First-principles data

r²SCAN + T-matrix and Boltzmann transport run on zinc-blende GeSi (No. 216), point defect Rh_{Ge}, ordered model, neutral, 1 unpaired electron, 1e20 defects/cm³ (remark: this method missed its lab check; leaves out scattering by the defect's spin or reorientation; rough, as its electronic state depends on the k-points; the real, disordered material conducts heat much less well) finished: phonon thermal conductivity k_ph at 300 K for a Casimir length of 20 nm = 7.55 W/(m K), phonon thermal conductivity k_ph at 300 K for a Casimir length of 100 nm = 14.6 W/(m K), phonon thermal conductivity k_ph at 300 K for a Casimir length of 1000 nm = 21.6 W/(m K)
r²SCAN+rVV10 run on F-terminated rutile TiO2(110) with terminal and bridging fluorine densities of 5.2 and 5.2 nm⁻², respectively, etch step *TiF2 + *O + HF(g) + H2O(g) → *TiF2-F + *O-H + H2O(g) (HF splitting its H-F bond over TiF2 and O, with H2O as the proton's relay), at a site where one Ti atom starts bonded to O at 1.86, O at 1.90, O at 1.90, O at 2.02, F at 1.97, F at 1.97 Å, 1.15 nm² cell (remark: not checked against measurements; sensitive to the slab's thickness; the surface is metastable, as it has a lower form) finished: total binding energy of the two co-adsorbed molecules before reaction (negative if bound) = -0.90 eV, energy of reaction between the separated reactants and the separated products = 0.43 eV
r2SCAN meta-GGA run on B3-type GaN with cation-site occupancies of 25% Zn and 25% Ge, stress-free, one quasi-random Ga24Zn12Ge12N48 cell (remark: not checked against measurements) finished: energy above the wurtzite phase = 1.7 meV per formula unit
r²SCAN ΔSCF on r²SCAN+rVV10 geometries run on bare Ta(110), O atom (bonded to 3 Ta of the surface; one of 3 alike) of reacted RuO4 (split into ORu (on Ta) and 3 × O (on Ta)), coverage 0.81 per nm² (remark: its lab check passed, but had no case like this; other products may be lower) finished: O 1s core-level binding energy relative to E_F (calibrated against one experimental peak) = 530.54 eV
r²SCAN on r²SCAN+rVV10 geometries run on clean NiSi(010) (Pnma setting, b the shortest axis), Hf atom (bonded to 4 N, and to Si and Ni of the surface) of intact adsorbed Hf(NMe2)4, coverage 0.44 per nm² (remark: the thin slab distorts; the surface is metastable, as it has a lower form; partly dissociated, with a bond stretched by over 18%) finished: Hf Bader charge (ground state) = 2.23 e, final-state partial charge on Hf from Bader analysis, including the charge of the core hole = 1.99 e, Bader electrons gained by the adsorbate upon core-hole creation (overestimates the charge transfer) = 0.95
RPBE//rev-vdW-DF2 run on reaction RuCl2(CO)3* → RuCl2(CO)2* + CO* on Ru/Si-terminated CsCl-type RuSi(110) precovered with 4.1 I per nm², 0.97 nm² cell finished: E_a from the adsorbed reactant = 2.85 eV, transition-state energy referenced to the vapour-phase reactant = 2.54 eV
PBE0-D3(BJ)//ωB97X-D3(BJ) run on gas-phase oxidative-addition pathway from Pt(CH2CHCH2)2 + SiHCl3 to PtH(CH2CHCH2)2(SiCl3) (remark: the same calculation in ωB97M-V missed its lab check on transition metals' reaction enthalpies) finished: ΔH_rxn at 298 K = -50.3 kJ/mol
LAK on r²SCAN geometries run on amorphous-phase Ga2O3, O atom (bonded to 3 Ga; to 4 Ga without the defect; 1.97 Å from the defect) at an O vacancy (charge +2; the missing O was bonded to 3 Ga; nearest metals Ga at 1.9 Å, Ga at 1.9 Å, Ga at 2.0 Å, Ga at 3.1 Å and Ga at 3.2 Å) (remark: such values missed their lab check; a learned potential made the glass; the sign means little, as η is near 1) finished: ¹⁷O NMR quadrupolar coupling parameter C_Q = 2.91 MHz
HSE06 hybrid DFT run on monoclinic ZrO2 (P21/c), Ir on Zr's site, net spin 0 μB at charge -1 and 1 μB at charge -2 (remark: a lower electronic state was found; one charge is never the lowest (negative U); one vibration describes it poorly; from an extrapolated curve; such barriers missed their lab check, and real ones can be far lower) finished: classical barrier to electron trapping by the defect in charge state -1, from configuration-coordinate curves = 0.50 eV, nonradiative electron capture barrier in the Marcus approximation, charge state -1 before capture = 0.27 eV
optB86b-vdW on r²SCAN geometries run on Mo2C (Pbcn), Hf migration by the vacancy mechanism, on Mo's site, paired with a vacancy of Mo, axes a < c < b (remark: not checked against measurements; activation energies built on it missed their lab check) finished: migration barrier within the (010) plane = 2.62 eV, upper bound on the migration barrier for three-dimensional diffusion = 2.64 eV, highest saddle-point energy for solute jumps, relative to the most stable solute–vacancy pair = 1.82 eV
r2SCAN meta-GGA run on GaN, point defect Ta_{i}, net spin 1 μB at charge +2 and 0 μB at charge +1, in a metastable form at charge +1 (remark: the same atoms are lower as another defect; one charge would lose its carrier to a band; one vibration describes it poorly; such barriers missed their lab check, and real ones can be far lower) finished: classical barrier to electron trapping by the defect in charge state +2, from configuration-coordinate curves = 0.29 eV
r²SCAN+rVV10 run on bare silver (111) substrate, band of the skeletal bend at N bonded to two Ag and two C (mixed with the rock of CH3 bonded to N; one mode per cell) at the reacting site after the step SiMe3(NMe2) → SiMe3* + NMe2*, 1.2 nm² cell (remark: not checked against measurements; the product may have lower forms) finished: surface-normal component of the infrared intensity per cell = 0.1 km/mol
r²SCAN with HSE06 band edges run on alpha-quartz GeO2 (No. 152), point defect Pd_{i} (remark: a lower state may be missing; less sure for a partly filled d or f shell; the host's gap may be too narrow) finished: (+/0) thermodynamic transition level above the valence band edge = 3.81 eV, (+/0) thermodynamic transition level below the conduction band edge = 1.67 eV
DD-r²SCAN run on cubic Sc2O3 (No. 206), Zr_{Sc}–V_{Sc} center, in its lowest form at each charge (remark: not checked against measurements) finished: relaxation volume at charge -2, Fermi level at the top of the valence band = 9.0 Å^3, defect relaxation volume in charge state -2 at E_F = E_CBM = 6.4 Å^3, lower bound over defect orientations of the formation energy change per unit tensile biaxial strain in the (001) plane, charge -2, Fermi level at VBM = -125 meV/%, maximum dE_f/dε over defect orientations for biaxial tensile strain in the (001) plane, q = -2, E_F at the VBM = -116 meV/%, strain sensitivity of the defect formation energy under [110] uniaxial tensile stress, signed minimum over orientations (q = -2, Fermi level at VBM) = -85 meV/%, maximum strain derivative of the defect formation energy over orientations, uniaxial tension along [110], charge state -2, Fermi level at the VBM = -3 meV/%
PBEsol ΔSCF on r²SCAN geometries run on TaN(001)–amorphous HfO2–TaN(001) junction with O added at an areal density of 4.8 nm⁻², Ta atom (bonded to 5 N at 1.90 to 2.42 Å; 1.9 Å from the defect's centre; in the electrode's outer plane) at an O vacancy (2.0 Å into the amorphous HfO2 from the electrode's outer plane) in a stack (remark: atoms' shifts narrowly missed their lab check; one small model of the interface; the stack has a lower, rebuilt form; includes a wider rearrangement of the stack; atoms move off their sites) finished: Fermi-referenced Ta 4f binding energy of the solid minus the vacuum-referenced value for TaF5 gas = -11.34 eV, Ta 4f core-level shift (CLS) referenced to the mean binding energy within the electrode in the absence of the defect = 0.05 eV, Ta 4f binding energy shift due to initial-state effects, relative to the line averaged over the electrode interior before the defect is introduced = -0.18 eV, Ta 4f final-state shift vs. the mean peak position in the electrode interior in the absence of the defect = 0.23 eV
transition-state theory with Eckart tunneling on PW6B95-D3(BJ)//ωB97X-D3(BJ) run on homogeneous gas-phase protolytic reaction between Ga(CH3O)(CH3)2 and CH3OH producing Ga(CH3O)2(CH3) and CH4 (remark: the same calculation in ωB97M-V missed its lab check on rates) finished: log10 of the bimolecular rate constant in cm³/(molecule·s) at 100 °C (high-pressure limit) = -21.8, log10 of the bimolecular rate constant in cm³/(molecule·s) at 200 °C (high-pressure limit) = -20.3, log10 of the bimolecular rate constant in cm³/(molecule·s) at 300 °C (high-pressure limit) = -19.3, log10 of the bimolecular rate constant in cm³/(molecule·s) at 400 °C (high-pressure limit) = -18.5
ωB97M-V/SMD//B3LYP-D4 run on Ge-Si bond breaking by NH2O⁻(aq) in SiGe modeled as a GeH(SiH3)2-SiH3 cluster, 3 further explicit waters, etchant at 1 mol/L, direct path with no adduct (remark: this method missed its lab check) finished: ΔG(separated reactants → reactant complex) at 25 °C = 27.4 kJ/mol, G(intermediate) − G(separated reactants) at 25 °C (bond broken, new group on the center) = 111.5 kJ/mol, free energy of the Ge–O bond-forming/H-transfer transition state TS2 at 25 °C relative to the reactants at infinite separation = 132.5 kJ/mol, relative free energy of the product complex (PC) at 25 °C, with the sum of the isolated reactants set to zero = 34.6 kJ/mol
r²SCAN+rVV10 run on zinc blende Zn0.67Mg0.33O doped with Sc on 12.5% of cation sites, charge-compensated by cation vacancies on 6.25% of cation sites, stress-free, one quasi-random Zn23Mg16Sc6O48 cell (remark: not checked against measurements) finished: energy above the wurtzite phase = 17.9 meV per formula unit
transition-state theory on r²SCAN+rVV10 run on amorphous Ta2O5, one triplet O2 molecule, at one cell's bottleneck, centred 2.19 Å from the nearest atom of the undisturbed glass, closest contact O to O 2.29 Å (remark: not checked against measurements; a learned potential made the glass; bonds of the glass change; the search can miss sites where the gas takes an electron or reacts; the gas only turns or shifts at the saddle; the top is approximate, as no saddle converged; uncertain by an order of magnitude or more; a real film may be far more permeable) finished: log_10 of the 25 °C dilute-gas permeability through that cell, expressed in mol s⁻¹ m⁻¹ Pa⁻¹ = -50.4, log_10 of the 200 °C dilute-gas permeability through that cell, expressed in mol s⁻¹ m⁻¹ Pa⁻¹ = -37.4, log_10 of the 400 °C dilute-gas permeability through that cell, expressed in mol s⁻¹ m⁻¹ Pa⁻¹ = -30.8
PBEsol on r²SCAN geometries run on TaB2 (No. 191), point defect Hf_{Ta} (remark: not checked against measurements) finished: defect formation energy of dissolved Hf, chemical potentials fixed by bulk Hf and bulk Ta = -1.17 eV
r²SCAN on r²SCAN+rVV10 geometries run on bare TiN(100), P atom (in Cl2P; bonded to 2 Cl, and to Ti of the surface) of reacted PCl3 (split into Cl2P (on Ti) and Cl (on Ti)), coverage 0.86 per nm² (remark: other products may be lower) finished: P Bader charge (ground state) = 0.49 e, final-state partial charge on P from Bader analysis, including the charge of the core hole = 0.09 e, Bader electrons gained by the adsorbate upon core-hole creation (overestimates the charge transfer) = 1.04
DD-PBE0 on HSE06 geometries run on diamond (C), point defect Ni_{C}, charge +1, spin 1/2, about C2v symmetry, nucleus: C with 3 C at 1.51 to 1.52 Å and 1 Ni at 1.78 Å, 1.78 Å from the atom with the most spin, mean of 2 alike finished: ¹³C isotropic hyperfine parameter a_iso = -6.43 MHz, dipolar ¹³C hyperfine coupling constant T (A∥ = a_iso + 2T) = -1.19 MHz, spin density integrated over the atom's Voronoi cell = -0.006 electrons
r²SCAN+rVV10 run on polar orthorhombic (Pca21) ZrO2 with Ga on 12.5% of the cation sites and compensating vacancies on 3.12% of the O sites, (111) film at +2% biaxial strain, one quasi-random Zr28Ga4O62 cell, uniform polarization reversal through the tetragonal structure (remark: not checked against measurements; the polar phase is strongly distorted; the tetragonal structure is distorted; the reversed state isn't stable) finished: barrier to reach the tetragonal phase = 2.8 meV per formula unit
DD-PBE0 on HSE06 geometries run on hexagonal La2O3 (No. 164), Ge_{La}–N_{O} center, charge +1, spin 1/2, on the O site with 4 La at a mean 2.39 Å, about C1 symmetry, nucleus: O with 5 La at 2.41 to 2.90 Å and 1 N at 2.75 Å, 2.75 Å from the atom with the most spin (remark: this charge is never the stable one) finished: isotropic hyperfine interaction with the oxygen-17 nucleus = -25.0 MHz, electron–nuclear dipolar coupling constant T for ¹⁷O (A∥ = A_iso + 2T) = -19.1 MHz, eQV_zz/h at the ¹⁷O nucleus = 0.89 MHz, spin density integrated over the atom's Voronoi cell = 0.114 electrons